{"formula": "Be₁₂Zr", "sg": "I4/mmm", "xc": "PET-OMat-S (machine-learned potential)", "volume per atom [Å³ per atom]": 9.1}
{"formula": "zinc-blende SiGe", "xc": "GFN1-xTB (tight binding)", "shear modulus (VRH average) [GPa]": 38.98, "Young's modulus (Voigt–Reuss–Hill average) [GPa]": 99.93, "energy difference ΔE with respect to the Cm phase [meV atom⁻¹]": 18.43, "ν_VRH": 0.282, "empirically predicted hardness H_V [GPa]": 5.886}
{"formula": "Cd2Zn2S3Se", "sg": "P3m1", "xc": "DFT-PBE", "volume per atom [Å³ per atom]": 24.0}
{"formula": "Nb₃MoS₇Se", "sg": "P3m1", "case": "+1.5% equibiaxial strain in (0001)", "xc": "DFT (LDA)", "volume per atom [Å³ per atom]": 18.8}